When Pb2Cd3S4Se in R3m is calculated with r²SCAN, the formation enthalpy is -0.64 eV/atom.